First-principles data

| compound | space group | system | method | remark | formation energy relative to the most stable Co site in the extreme Al-rich limit, where a native defect has zero formation energy [eV] | formation energy relative to the most stable Co site in the extreme Nb-rich limit, where a native defect has zero formation energy [eV] | formation energy relative to the most stable Co site, at the midpoint of the chemical potential range [eV] |
|---|---|---|---|---|---|---|---|
| tetragonal Al3Nb (niobium trialuminide) | I4/mmm | point defect Co_Al, the 2b Al site, D022 structure | RPBE | not checked against measurements | 2.26 | 0.17 | 0.35 |